1. Pt7ScBa2As3 [I-4m2]: r²SCAN nearest-neighbour bond length d(Pt–As) 2.49 angstrom, Pt–Pt nearest-neighbor distance 2.81 angstrom, nearest-neighbour bond length d(Sc–Pt) 2.81 angstrom, nearest-neighbour bond length d(Ba–Pt) 3.23 angstrom
2. GaZn2Pd4Ge [P4/mmm]: r²SCAN nearest-neighbour bond length d(Pd–Ga) 2.65 angstrom, nearest-neighbour bond length d(Pd–Ge) 2.65 angstrom, nearest-neighbour bond length d(Pd–Zn) 2.65 angstrom
3. CsH2Br3 [C2/c]: r2SCAN+rVV10 nearest-neighbour bond length d(H–Br) 1.53 angstrom, nearest-neighbour bond length d(Cs–Br) 3.59 angstrom
4. Zr3NiPd3As4 [Pm]: r²SCAN nearest-neighbour bond length d(Ni–As) 2.41 angstrom, nearest-neighbour bond length d(Pd–As) 2.46 angstrom, nearest-neighbour bond length d(Zr–As) 2.64 angstrom
5. IrHfBa2O6 [Fm-3m]: r²SCAN nearest-neighbour bond length d(Ir–O) 2.02 angstrom, nearest-neighbour bond length d(Hf–O) 2.07 angstrom, nearest-neighbour bond length d(Ba–O) 2.89 angstrom
6. Zn2InTeO6 [C2/c]: r²SCAN nearest-neighbour bond length d(Zn–O) 1.94 angstrom, nearest-neighbour bond length d(Te–O) 1.95 angstrom, nearest-neighbour bond length d(In–O) 2.15 angstrom
7. Zn2Au2Mg3 [Cmmm]: r²SCAN Zn–Zn nearest-neighbor distance 2.44 angstrom, nearest-neighbour bond length d(Au–Zn) 2.64 angstrom, nearest-neighbour bond length d(Mg–Zn) 2.81 angstrom, Mg–Mg nearest-neighbor distance 2.93 angstrom
8. C18H26CuN4O8S2 [P-1]: r2SCAN+rVV10 nearest-neighbour bond length d(Cu–O) 2.01 angstrom
9. ZnK2SiSe4 [Fddd]: r2SCAN+rVV10 nearest-neighbour bond length d(Si–Se) 2.28 angstrom, nearest-neighbour bond length d(Zn–Se) 2.47 angstrom, nearest-neighbour bond length d(K–Se) 3.39 angstrom
10. RhK2H2F8 [P21/c]: r²SCAN nearest-neighbour bond length d(H–F) 0.97 angstrom, nearest-neighbour bond length d(Rh–F) 1.89 angstrom, nearest-neighbour bond length d(K–F) 2.67 angstrom
11. Pt7Ni4Cr [P-1]: r²SCAN nearest-neighbour bond length d(Ni–Pt) 2.60 angstrom, nearest-neighbour bond length d(Cr–Pt) 2.65 angstrom
12. Sc3Sb [Pmmn]: r²SCAN Sc–Sc nearest-neighbor distance 2.97 angstrom, nearest-neighbour bond length d(Sc–Sb) 3.04 angstrom
13. In7Pd4Ca3 [C2/m]: r²SCAN nearest-neighbour bond length d(Pd–In) 2.70 angstrom, nearest-neighbour bond length d(Ca–Pd) 3.17 angstrom
14. Cr4GaN3 [Cmcm]: r²SCAN nearest-neighbour bond length d(Cr–N) 2.01 angstrom, nearest-neighbour bond length d(Ga–Cr) 2.64 angstrom
15. ordered Ba0.5Ca0.5P2O6 [P21/c]: r²SCAN nearest-neighbour bond length d(P–O) 1.48 angstrom, nearest-neighbour bond length d(Ca–O) 2.29 angstrom, nearest-neighbour bond length d(Ba–O) 2.67 angstrom
16. Sn4Pd6Y [P-6m2]: r²SCAN nearest-neighbour bond length d(Pd–Sn) 2.60 angstrom, nearest-neighbour bond length d(Y–Sn) 3.25 angstrom
17. InAu5Sr12 [Immm]: r²SCAN Au–Au nearest-neighbor distance 2.96 angstrom, nearest-neighbour bond length d(Sr–Au) 3.15 angstrom, nearest-neighbour bond length d(Sr–In) 3.66 angstrom
18. C8H22N8NiO10 [P-1]: r2SCAN+rVV10 nearest-neighbour bond length d(O–H) 0.99 angstrom, nearest-neighbour bond length d(N–H) 1.01 angstrom, nearest-neighbour bond length d(C–H) 1.09 angstrom, nearest-neighbour bond length d(C–O) 1.26 angstrom, nearest-neighbour bond length d(C–N) 1.32 angstrom, nearest-neighbour bond length d(Ni–O) 2.01 angstrom
19. SiSeS [Cmmm]: r2SCAN+rVV10 nearest-neighbour bond length d(Si–S) 2.13 angstrom, nearest-neighbour bond length d(Si–Se) 2.29 angstrom
20. AgRuMg4La2 [Amm2]: r²SCAN nearest-neighbour bond length d(La–Ru) 2.37 angstrom, nearest-neighbour bond length d(Mg–Ru) 2.78 angstrom, nearest-neighbour bond length d(Mg–Ag) 2.80 angstrom, nearest-neighbour bond length d(La–Ag) 3.01 angstrom
21. C11H9ClN2 [P-1]: r2SCAN+rVV10 nearest-neighbour bond length d(H–N) 1.03 angstrom, nearest-neighbour bond length d(C–H) 1.08 angstrom, nearest-neighbour bond length d(C–N) 1.34 angstrom, C–C nearest-neighbor distance 1.38 angstrom, nearest-neighbour bond length d(C–Cl) 1.74 angstrom
22. AlEuH5 [P212121]: r²SCAN nearest-neighbour bond length d(Al–H) 1.68 angstrom, nearest-neighbour bond length d(Eu–H) 2.41 angstrom
23. AuPt2Sr8 [C2/m]: r²SCAN nearest-neighbour bond length d(Sr–Au) 3.04 angstrom, nearest-neighbour bond length d(Sr–Pt) 3.05 angstrom
24. TlS3Br [P-1]: r2SCAN+rVV10 S–S nearest-neighbor distance 2.06 angstrom, nearest-neighbour bond length d(Tl–Br) 3.11 angstrom